DFT results

We ran r2SCAN on the (010) surface of Ti-Cu-Al compound TiCuAl in Amm2, No. 38 and found that its work function is 4.46 eV.
When SmCuSb2 (samarium copper antimonide) in P4/nmm, No. 129 is calculated with r2SCAN (remark: another defect is cheaper), the energy of the cheapest swap of two unlike atoms is 3.28 eV.
When CaGeO3 (calcium metagermanate) in I41/a, No. 88 is calculated with r²SCAN+U, scaled to measurement, the energy of Mn²⁺'s emission from r2SCAN+U is 1.96 eV.
We ran HSE06 on BaRu2O6 (barium ruthenium oxide) in P-31m, No. 162 and found that its volume is 14.8 Å³ per atom.